Within r2SCAN meta-GGA, Zn diffusion by exchange with a vacancy in NbC (niobium carbide) (Fm-3m) (at a Nb lattice site with a paired Nb vacancy, rich limits bounded by the pure elements or by spontaneously forming vacancies, no competing compounds included) (remark: this method missed its lab check; diffusion in real samples may be far faster) is found to have an activation energy of diffusion with equilibrium vacancies (Nb-rich) of 7.41 eV and an activation energy of diffusion with equilibrium vacancies (C-rich) of 7.35 eV. Within PBEsol on r2SCAN geometries, Pt migration by the vacancy mechanism in Ti3SiC2 (P63/mmc) (on Si's site, paired with a vacancy of Si) (remark: the same calculation in r2SCAN missed its lab check; diffusion in real samples may be far faster) is found to have an activation energy of diffusion with equilibrium vacancies (against bulk Si) of 3.17 eV. Mo diffusion by exchange with a vacancy in VN (vanadium nitride) (P-6m2) (substitutional on the V site, paired with a V vacancy, chemical potentials limited by the elemental phases or spontaneous vacancy formation, competing compounds neglected) was studied in r2SCAN meta-GGA (remark: this method missed its lab check; diffusion in real samples may be far faster), where its activation energy of diffusion with equilibrium vacancies (V-rich) equals 7.43 eV and its activation energy of diffusion with equilibrium vacancies (N-rich) equals 4.72 eV. Bi diffusion by exchange with a vacancy in RhAl (rhodium aluminide) (Pm-3m) (at a Rh lattice site with a paired Rh vacancy, rich limits bounded by the pure elements or by spontaneously forming vacancies, no competing compounds included) was studied in r2SCAN meta-GGA (remark: this method missed its lab check; may not be converged with the cell's size; an upper bound; diffusion in real samples may be far faster), where its activation energy of diffusion with equilibrium vacancies (Rh-rich) equals 4.79 eV and its activation energy of diffusion with equilibrium vacancies (Al-rich) equals 3.01 eV.